Calculations on Bi$_{2}$SbSe$_{5}$ (space group No. 10) with r2SCAN+rVV10 yield a formation energy from the elements of -0.3 eV atom⁻¹.
Calculations on NiPd$_{5}$In$_{2}$ (space group No. 65) with DFT-r2SCAN yield a volume per atom of 16 Å³/atom.